Simulation summary

According to PET-MAD-S 1.6 (machine-learned potential), ordered In$_{0.5}$Ga$_{0.5}$Sb [R$\bar{3}$m] (remark: without LO-TO splitting) has a highest phonon wavenumber at q = 0 (without LO–TO splitting) of 117 cm⁻¹.